{"compound": "C₃La₂N₆", "space_group": "R-3c, rhombohedral", "system": "temperature: 300", "method": "r²SCAN", "maximum directional lattice thermal conductivity at room temperature from the Boltzmann transport equation with r2SCAN [W/m-K]": 2.10, "lattice contribution to the thermal conductivity at room temperature (directional average, single isotope per element, r2SCAN + BTE) [W/m-K]": 1.37, "Γ_4ph/Γ_total of heat-carrying phonons at room temperature (r2SCAN, BTE) [%]": 48.0, "phonon MFP at 50% of cumulative κ_L at room temperature from the Boltzmann transport equation with r2SCAN [nm]": 7.9, "r2SCAN-BTE κ_l ∥ a at room temperature [W/m-K]": 1.01, "lattice thermal conductivity along the b axis at room temperature (BTE, r2SCAN) [W/m-K]": 1.01}
{"compound": "spinel CuRh2S4", "space_group": "Fd-3m", "method": "PBEsol", "ω_ln [meV]": 15.4, "λ_L (clean limit) [nm]": 129, "intrinsic coherence length ξ_0 [nm]": 46, "relative spread of the superconducting gap Δ_k across the Fermi surface [%]": 24, "electron–phonon coupling constant times mean square phonon energy [meV²]": 325}
{"compound": "Mg₃₀NbO₃₂V", "space_group": "P4/mmm, tetragonal", "method": "r2SCAN+U", "theoretical band-gap energy [eV]": 1.46}
{"compound": "InNaS₂", "space_group": "R-3m, rhombohedral", "method": "r2SCAN+rVV10", "maximum directional lattice thermal conductivity at room temperature from the Boltzmann transport equation with r2SCAN [W/m-K]": 3.79}